tetragonal silver iodide [No. 129] | r2SCAN+rVV10 | calculated monolayer band gap: 2.49 eV | calculated single-layer band gap including spin-orbit interaction: 2.24 eV
orthorhombic perovskite calcium zirconate, vacant O site, 4c (0.46, 0.25, 0.61) | HSE06 (remark: further charges may be stable) | ZPL for capture of a valence-band hole (initial charge state +1): 3.72 eV | reorganisation energy λ for hole capture by a centre of charge +1: 1.04 eV | mean phonon energy Eph for capture of a hole by the +1 charge state: 56 meV | lower bound on the Huang–Rhys factor S for hole capture in charge state +1: 18.4 | classical barrier ΔEb for non-radiative hole capture in the +1 charge state: 1.73 eV | vertical emission energy for radiative hole capture by the +1 state: 2.68 eV